Calculated properties

formula & symmetry & functional & result \\
\hline
La2Pt6As & C2/m & r²SCAN & ρλ figure of merit along the worst transport axis 28.6 ×10⁻¹⁶ Ω m² \\
Sc5Ir4Au & P4/mmm & r²SCAN & second-order elastic constant C$_{11}$ 267 GPa; second-order elastic constant C$_{12}$ 103 GPa; second-order elastic constant C$_{13}$ 118 GPa; second-order elastic constant C$_{33}$ 237 GPa; second-order elastic constant C$_{44}$ 76.3 GPa; second-order elastic constant C$_{66}$ 69.9 GPa \\